First-principles data

1. CaH12O6Br2 (P321): DFT-PBEsol (remark: without LO-TO splitting) highest optical phonon frequency at Γ 3514 cm⁻¹
2. ZrSc2SrO6 (R32): rigid-ion Morse (force field) (remark: without LO-TO splitting) highest optical phonon frequency at Γ 843 cm⁻¹